Calculated properties

stannite copper magnesium tin sulfide, Mg antisite on the Sn site (Mg_Sn) | r2SCAN with HSE06 band edges (remark: further charges may be stable) | unpaired electron number in the q = -1 state: 1 | unpaired electron number in the q = -2 state: 0.00
Zn2SnSiP4 in I-4, No. 82, P vacancy (V_P) | r2SCAN with HSE06 band edges | unpaired electron number in the q = +1 state: 0.00 | unpaired electron number in the q = 0 state: 1 | unpaired electron number in the q = -1 state: 0.00
Rb4Mg3H10 in Cmce, No. 64, Li in an interstitial position (Li_i) | r2SCAN with HSE06 band edges (remark: further charges may be stable) | unpaired electron number in the q = +1 state: 0.00 | unpaired electron number in the q = 0 state: 1
NaS2 in I-42d, As on S's site, site 16e at 0.12 0.65 0.65 | r2SCAN with HSE06 band edges | unpaired electron number in the q = +1 state: 0.00 | unpaired electron number in the q = 0 state: 1 | unpaired electron number in the q = -1 state: 0.00
vysotskite (PdS) in P42/m, S vacancy | r2SCAN with HSE06 band edges (remark: further charges may be stable) | unpaired electron number in the q = +2 state: 0.00 | unpaired electron number in the q = +1 state: 1 | unpaired electron number in the q = 0 state: 0.00
AgCdInS3 in Cm, Mn on In's site | r2SCAN+rVV10 with HSE06 band edges | unpaired electron number in the q = 0 state: 4 | unpaired electron number in the q = -1 state: 5
Ca3Al2O6 (tricalcium aluminate) in I4/mmm, No. 139, La-on-Ca substitution (La_Ca), on the 4e position, fractional coordinates 0, 0, 0.18 | r2SCAN with HSE06 band edges | unpaired electron number in the q = +1 state: 0.00 | unpaired electron number in the q = 0 state: 1 | unpaired electron number in the q = -1 state: 0.00
Sr5CaAl2O8F2 in Fmm2, Mg on Al's site | r2SCAN with HSE06 band edges (remark: further charges may be stable) | unpaired electron number in the q = 0 state: 1 | unpaired electron number in the q = -1 state: 0.00